compound, case, functional, remark, H-F distance (forming bond) [Å], H-F Mayer bond order (forming bond)
the transition state of the gas-phase protolysis RuF5 + HN(CH3)2 → Ru(N(CH3)2)F4 + HF, doublet path, ωB97X-D3(BJ), spin-contaminated, 1.07, 0.64